First-principles data

Formula & Symmetry & Case & Method & Net magnetic moment [μB/atom] \\
\hline
Ag2MnPbTe4 & I-42m & in the unit cell of Ag2HgPbTe4 & DFT (PBEsol) & 0.4 \\